Computed values

Crystal	Case	Method	Remark	Energy required for removal at the least strongly held site found, any ligands being taken from the surface [eV]
H-passivated Si(110) slab, one H per top Si atom, with 1.6 H per square nanometre adsorbed on it	removal of one surface atom as SiH2(g), 1.25 nm² cell	RPBE//r2SCAN+rVV10	not checked against measurements; a rebuilt layer, which a real surface needn't reach; an upper bound	2.98